Simulation summary

| Compound | Symmetry | Case | Functional | Remark | Result |
|---|---|---|---|---|---|
| amorphous mixed oxide of indium, gallium and zinc in the atomic proportions 1:3:6 | - | Zn atom (with a share of the trapped electrons; neighbours O at 1.97, 2.08 and 2.12 Å; nearest metal In at 2.59 Å; 4.32 Å from the defect) at interstitial H (charge -1; as a hydroxyl; nearest metals Zn at 2.4 Å, Zn at 2.4 Å, Ga at 2.6 Å, In at 2.7 Å and Ga at 3.0 Å) | LAK ΔSCF on r2SCAN geometries | not checked against measurements; a learned potential made the glass; metals trap two of the electrons, and in HSE06 such forms are almost never as stable as charge +1; includes a lasting rearrangement of the glass; without the cell's charged background, about 0.2 eV higher per unit of positive charge | core-level Zn 2p binding-energy shift (relative to its element's mean in the defect-free film) -0.15 eV |
| amorphous InZnO_x (In/Zn = 1/3) | - | O atom (bonded to 2 In and 2 Zn; 3.60 Å from the defect) at an O vacancy with one H 2.1 Å away (charge -1; as H on metal; the missing O was bonded to 2 In and 2 Zn; the metals nearest to the vacant site are Zn at 1.7 Å, In at 2.0 Å, Zn at 2.3 Å, In at 2.6 Å and Zn at 2.6 Å) | LAK on r2SCAN geometries | such values missed their lab check; a learned potential made the glass; it may ionize in a larger cell; metals trap two of the electrons, and in HSE06 such forms are almost never as stable as charge +1; the sign means little, as η is near 1 | quadrupole coupling C_Q of ¹⁷O -2.33 MHz |
| the reaction HI* → H* + I* on Ir(111) precovered with 1.9 (Cp) per nm² | - | 1.61 nm² cell | optB88-vdW//rev-vdW-DF2 | the same calculation in rev-vdW-DF2 missed its lab check on clean surfaces' barriers; the layer has a lower arrangement that the search missed; counts from the reactant's rearranged layer; the top may be too high, as its layer is in a higher form than the reactant's; the saddle is mainly another motion than the bond's breaking | reverse activation barrier from the separately adsorbed products 1.96 eV |
| β-Si₃N₄(0001) functionalized with NH₂ at 6.0/nm² and NH at 6.0/nm² | - | band of the bend of NH bonded to two Si (mixed with the rock of NH2 bonded to Si; the lower in wavenumber of 2 such; one mode per cell) at the reacting site before the step N-MoF5* + N2H4 → N-MoF4(NHNH2)* + HF (earlier: MoF6 binds at N-H and loses F as HF; one surface proton had also moved), computational cell 1.5 nm² in area | r2SCAN+rVV10 | not checked against measurements | infrared intensity (per cell, field normal to the surface) 0.2 km/mol |
| aqueous cleavage of the Ge-O bond of GeF₃-OSi(OH)₃ (a cluster model of a silicate of Ge) by water | - | extra explicit H2O: 3, medium: pure water, mechanism: associative | ωB97M-V/C-PCM//B3LYP-D4 | this method missed its lab check | Gibbs energy of the third intermediate relative to the separated reactants (adduct, 25 °C) -32.6 kJ/mol; Gibbs energy of the fourth intermediate relative to the separated reactants (adduct, 25 °C) -11.6 kJ/mol; Gibbs energy of the fifth transition state relative to the separated reactants (Ge-O breaks and H transfer, 25 °C) 1.1 kJ/mol; Gibbs energy of the product complex relative to the separated reactants (25 °C) -31.7 kJ/mol |
| OH-terminated amorphous InGaZnO₄ (6.9 OH nm⁻²) | - | band of the bend of OH bonded to Al and In (mixed with the bend of OH bonded to Ga and In; the higher in wavenumber of 2 such; one mode per cell) at the reacting site after the step O-H* + O-AlCl2* → (O)2AlCl* + HCl (earlier: AlCl3 monomer binds at O-H and loses Cl as HCl), computational cell 1.2 nm² in area | r2SCAN+rVV10 | such values missed their lab check in r2SCAN+rVV10; one small patch, and a learned potential made the glass; other bonds also changed, which the equation doesn't show; the product may have lower forms | harmonic wavenumber 756 cm-1 |
| amorphous InGaO_x (In/Ga = 2/1) | - | O atom (bonded to 2 In and 1 Ga; 2.96 Å from the defect) at an O vacancy holding two H (charge +2; as one H on metal and a hydroxyl; the missing O was bonded to 2 In and 1 Ga; nearest metals Ga at 1.9 Å, In at 2.2 Å, In at 2.2 Å, In at 3.4 Å and In at 3.7 Å) | r2SCAN meta-GGA | such values missed their lab check; a learned potential made the glass | quadrupole coupling C_Q of ¹⁷O 4.78 MHz; field-gradient asymmetry η 0.79 |
| amorphous Ga-Zn oxide (Ga:Zn = 1:1) | - | O atom (bonded to 2 Ga and 1 Zn; 3.21 Å from the defect) at an O vacancy (charge +2; the missing O was bonded to 2 Ga and 1 Zn; nearest metals Ga at 1.8 Å, Zn at 2.5 Å, Ga at 2.6 Å, Ga at 2.7 Å and Ga at 3.4 Å) | LAK on r2SCAN geometries | such values missed their lab check; a learned potential made the glass; includes a lasting rearrangement of the glass | quadrupole coupling C_Q of ¹⁷O 4.41 MHz |
| amorphous InGaO_x (In/Ga = 1/5) | - | Ga atom (bonded to 4 O; 3.84 Å from the defect) at an O vacancy (charge 0; the missing O was bonded to 2 In and 2 Ga; nearest metals Ga at 1.0 Å, Ga at 2.2 Å, In at 2.2 Å, In at 2.8 Å and Ga at 3.2 Å) | LAK on r2SCAN geometries | such values missed their lab check; a learned potential made the glass; the sign means little, as η is near 1 | quadrupole coupling C_Q of ⁷¹Ga 21.3 MHz |
| Ga3AlP4 | P-43m | Ag on Ga's site, an ordered alloy | DD-RSH-CAM | less sure for a partly filled d or f shell | transition level above valence band (+1/0) 0.14 eV; transition level below conduction band (+1/0) 2.24 eV; transition level above valence band (0/-1) 0.67 eV; transition level below conduction band (0/-1) 1.71 eV; transition level above valence band (-1/-2) 1.07 eV; transition level below conduction band (-1/-2) 1.30 eV |
| chromium at the coincidence-lattice interface of iridium (111) with the titanium-terminated (111) face of TiN | - | A = 1.02 nm² per solute, coincidence lattice of 16:13 surface meshes, azimuthal rotation 13.9°, TiN strained by 0.8% and 0.8% | RPBE | the same calculation in r2SCAN missed its lab check; an idealized interface, with no sites tried inside the TiN; the conductor would break within itself first | Rice-Wang change in the work of separation per solute atom (negative if embrittling) (solute on the TiN fracture surface) 1.57 eV |
| bulk NiF2 | P42/mnm | etch reaction NiF2(s) + HCOOH(g) → NiF(HCOO)(g) + HF(g) | rev-vdW-DF2//r2SCAN+rVV10 | only r2SCAN+rVV10 has a lab check's verdict | overall reaction energy per atom removed 2.36 eV |